the formation of cyclo[CH(Si)CHCHCHCH]* and H* from cyclo[CH(SiH)CHCHCHCH]* on the Sc/Si-terminated ScSi(010) slab (bulk axes c < a < b) was studied in harmonic transition-state theory on RPBE//rev-vdW-DF2 (remark: the program warned about an electronic state), where its 200 °C forward rate constant, log10(k/s⁻¹) equals 9.4, its 300 °C forward rate constant, log10(k/s⁻¹) equals 10.1 and its 400 °C forward rate constant, log10(k/s⁻¹) equals 10.6.